Calculated properties

crystal, space group, theory, remark, result
Ge2Sn, I-4m2, HSE12s, -, volume per atom 27 Å3/atom
AuI, Cmme, HSE06+D3(BJ), without LO-TO splitting, highest Γ-point phonon frequency 207 cm-1